DFT results

r2SCAN-L gives TaZrS3Te (space group P3m1) a calculated band gap of 0.00 eV.
SCAN+rVV10 gives CoSb2-type iridium pernitride (-1.2% uniaxial strain along [010]) a calculated band gap of 0.47 eV.
MN15 gives ordered K0.25Rb0.75SrBi (space group I4mm) (+2.4% biaxial strain in the (001) plane) a calculated band gap of 1.77 eV.
DFT-HSE06 predicts that MgTiGa2 (space group P4/mmm) (on the lattice of MgZrGa2) has a calculated band gap of 0.00 eV.
DFT-PBEsol predicts that ordered Zn0.5Hg0.5S0.25Te0.75 (space group R3m) has a calculated band gap of 0.00 eV.
HSE12s predicts that In2Se (space group P-3m1) (on the lattice of In2Te) has a calculated band gap of 0.00 eV.
DFT-HSE06 predicts that γ-titanium aluminide (space group P4/mmm) (+2.4% shear strain between [001] and [110]) has a calculated band gap of 0.00 eV. Experimentally, unstrained TiAl (phase not stated) has a band gap of 0 eV (metallic, no gap).
DFT (LDA) predicts that Heusler HfPd2Sn has a calculated band gap of 0.00 eV.
LDA (VWN) predicts that indium phosphide (-1.5% biaxial strain in the (110) plane) has a calculated band gap of 0.39 eV. Experiment gives unstrained InP (F-43m) a band gap of 1.35 eV (300 K).
DFT (LDA) gives strontium hexafluoroplumbate (space group Fm-3m) a calculated band gap of 3.70 eV.
DFT-r2SCAN gives Pb3SnS4 (space group C2/m) a calculated band gap of 0.34 eV.
DFT (LDA) predicts that ordered Sn0.375Si0.625 (space group R3m) has a calculated band gap of 0.16 eV.
DFT-HSE06 predicts that Li2CdGeSe2S2 (space group P1) has a calculated band gap of 3.19 eV.
r2SCAN+rVV10 predicts that MnAlF5 (space group Immm) (+2.4% biaxial strain in the (100) plane) has a calculated band gap of 3.84 eV.
r2SCAN-L gives Ni3Sn4 (space group C2/m) (at 20 GPa) a calculated band gap of 0.00 eV. When Ni3Sn4 (C2/m) at ambient pressure is measured, the band gap is 0 eV (metallic, no gap).
HISS gives Sr3BPO3 (space group P6_3/mmc) a calculated band gap of 3.28 eV.
GLLB-SC gives Mg3ZnS2Te2 (space group C2) a calculated band gap of 4.01 eV.
DFT-HSE06 gives Pb3SnO6 (space group R-3) a calculated band gap of 1.67 eV.
DFT-HSE06 predicts that Cd4MgBeSe5Te (space group Cm) has a calculated band gap of 1.77 eV.
HISS+SOC predicts that In6PAs2Sb3 (space group P3m1) has a calculated band gap of 0.17 eV.
DFT-HSE06 predicts that Al3P2As (space group I-4m2) has a calculated band gap of 2.18 eV.
DFT-r2SCAN predicts that LaYCu2S4 (space group P-3m1) has a calculated band gap of 2.14 eV.
DFT-r2SCAN predicts that BiSbV2O8 (space group P2) has a calculated band gap of 2.73 eV.
DFT-r2SCAN predicts that Au4ZnGe2 (space group P4/mmm) has a calculated band gap of 0.00 eV.